First-principles data

compound & space group & case & method & remark & result \\
\hline
paratellurite (TeO$_{2}$) & - & Cr incorporated on the Te sublattice & DFT-r2SCAN & - & on-site magnetic moment of Cr in the 0 charge state, integrated over the PAW sphere 1.78 Bohr magnetons; on-site magnetic moment of Cr in the -1 charge state, integrated over the PAW sphere 2.58 Bohr magnetons; on-site magnetic moment of Cr in the -2 charge state, integrated over the PAW sphere 3.27 Bohr magnetons \\
tetragonal TiPbO$_{3}$ & P4mm & Cr interstitial defect & DFT-r2SCAN & a lower state may be missing; this charge state isn't settled & on-site magnetic moment of Cr in the 0 charge state, integrated over the PAW sphere 2.45 Bohr magnetons \\